Calculated properties

hauerite (MnS2)
functional: DFT-r2SCAN
mean Bader charge on manganese atoms: 1.27 e
mean Bader charge on sulfur atoms: -0.63 e

Ge2VO6 (space group C2/c)
functional: r2SCAN+U
net magnetic moment μ: 0.11 μB per atom

Sc6CoSb2 (space group P-62m)
functional: DFT-r2SCAN
resistivity–mean free path product along the worst axis: 52.5 ×10⁻¹⁶ Ω m²
spin polarization of the current: 47 %

V2W4Al3C3 (space group C2/c)
functional: DFT-r2SCAN
V 3d PDOS at E_F (states/eV/V atom): 1.58
W 5d PDOS at E_F (states/eV/W atom): 0.98
Al 3p PDOS at E_F (states/eV/Al atom): 0.11
C 2p PDOS at E_F (states/eV/C atom): 0.063